Within r2SCAN on r2SCAN+rVV10 geometries, a Cl atom (bonded to Mo; one of 3 alike) of intact adsorbed MoOCl4 on hydroxylated α-Al₂O₃(0001) surface with 15.3 bridging OH groups per nm² (surface coverage 0.73 nm⁻²) (remark: a bond of the surface opens) is found to have a Cl Bader charge (ground state) of -0.42 e.
Within r2SCAN on r2SCAN+rVV10 geometries, a Cl atom (in Cl2Si; bonded to Si; one of 2 alike) of the adsorbed product of the step O-Si(nPr)Cl2* + H → O-SiCl2* + C3H8 (earlier: Si(nPr)Cl3 binds at O-H and loses Cl as HCl) on (101) face of alpha-cristobalite SiO₂ carrying 4.9 hydroxyls per square nanometre as single silanols (surface coverage 0.61 nm⁻²) (remark: the product may have lower forms) is found to have a Cl Bader charge (ground state) of -0.72 e, a Bader charge of Cl with the core hole (hole charge included) of 0.02 e, an adsorbate Bader electron gain in the core-hole state (overstates charge transfer) of 0.12 and a range (max − min) of Cl 2p3/2 shifts over like atoms in the initial-state approximation of 0.14 eV.
Within r2SCAN on r2SCAN+rVV10 geometries, a Cl atom (bonded to Al and 2 Ru of the surface; one of 3 alike) of reacted Si2Cl6 (split into Cl3Si2 (on Ru) and 3 × Cl (on Al and Ru)) on bare RuAl(110) (coverage 1.00 per nm²) (remark: other products may be lower) is found to have a Cl Bader charge (ground state) of -0.60 e, a Bader charge of Cl with the core hole (hole charge included) of -0.10 e, an adsorbate Bader electron gain in the core-hole state (overstates charge transfer) of 0.62 and a range (max − min) of Cl 2p3/2 shifts over like atoms in the initial-state approximation of 0.23 eV.
A Cl atom (bonded to Nb; Cl-Nb 2.33 Å; one of 4 alike) of intact adsorbed NbCl5 on dimerized Si(100) (2×1) with a monolayer of H, one on each dimer atom (surface coverage 0.85 nm⁻²) was studied in r2SCAN on r2SCAN+rVV10 geometries (remark: less sure, as electrons probably drifted into a level that the hole pulls down), where its Bader charge of Cl with the core hole (hole charge included) equals 0.07 e and its adsorbate Bader electron gain in the core-hole state (overstates charge transfer) equals 0.17.
A Cl atom (bonded to Al) of intact adsorbed AlCl3 on monoclinic HfO₂(1̄11) hydroxylated to 2.3 bridged and 2.3 terminal OH groups/nm² (surface coverage 0.76 nm⁻²) was studied in r2SCAN on r2SCAN+rVV10 geometries, where its Cl Bader charge (ground state) equals -0.82 e, its Bader charge of Cl with the core hole (hole charge included) equals 0.02 e and its adsorbate Bader electron gain in the core-hole state (overstates charge transfer) equals 0.15.
Within r2SCAN on r2SCAN+rVV10 geometries, a Cl atom (bonded to Nb; accepting 2 H bonds from N; one of 5 alike) of intact adsorbed NbCl5 on β-Si₃N₄ (0001) facet functionalized with NH₂ at 6.0/nm² and NH at 6.0/nm² (surface coverage 0.67 nm⁻²) (remark: less sure, as electrons probably drifted into a level that the hole pulls down) is found to have a Bader charge of Cl with the core hole (hole charge included) of 0.05 e and an adsorbate Bader electron gain in the core-hole state (overstates charge transfer) of 0.23.
Within r2SCAN on r2SCAN+rVV10 geometries, a Cl atom (in Cl3Mo; bonded to Mo, and to Ru of the surface; Cl-Mo 2.36 Å, Cl-surface Ru 2.57 Å) of the adsorbed product of the step MoCl4* → MoCl3* + Cl* (earlier: MoCl5 dissociates at its bond to Cl) on clean Ru(0001) surface (surface coverage 0.99 nm⁻²) (remark: the product may have lower forms) is found to have a Cl Bader charge (ground state) of -0.54 e, a Bader charge of Cl with the core hole (hole charge included) of -0.03 e and an adsorbate Bader electron gain in the core-hole state (overstates charge transfer) of 0.74.
Within r2SCAN on r2SCAN+rVV10 geometries, a Cl atom (in AlCl; bonded to Al) of reacted AlCl3 (split into AlCl (on Mo) and 2 × Cl (on Mo)) on clean Mo(110) surface (surface coverage 0.89 nm⁻²) (remark: other products may be lower; a charge-transfer final state, so the main line may lie higher) is found to have a Bader charge of Cl with the core hole (hole charge included) of -0.07 e and an adsorbate Bader electron gain in the core-hole state (overstates charge transfer) of 0.91.